Calculated properties

r²SCAN+rVV10 run on vacancy-compensated Er-doped Hf0.5Zr0.5O2 (monoclinic, P21/c) with 6.25% Er on cation sites and 1.56% vacancies on O sites, polar-phase (001) in-plane lattice, ε∥ = 0%, this phase in its lowest-energy epitaxial orientation, single quasirandom Hf15Zr15Er2O63 supercell (remark: not checked against measurements) finished: energy relative to the polar Pca21 film = -21.7 meV per formula unit